Calculated properties

r2SCAN+rVV10 predicts that the band of the Si-O stretch of OH bonded to Si (mixed with the motion of the slab's own bonds; 3 modes per cell) at the reacting site after the step Y-O-H* + HfCl4 → Y-O-HfCl3* + HCl (earlier: YCp3 binds at O-H and loses Cp as CpH, then H2O replaces the grafted group's Cp with OH, releasing CpH (twice)) on low-cristobalite SiO<sub>2</sub>(101) (single-silanol coverage: 4.9 nm⁻²) (1.6 nm² surface cell) (remark: not checked against measurements; one OH had gained or lost an atom beforehand, which the equation doesn't show; the product may have lower forms) has an integrated IR absorption intensity per cell, polarised along the surface normal of 240 km/mol.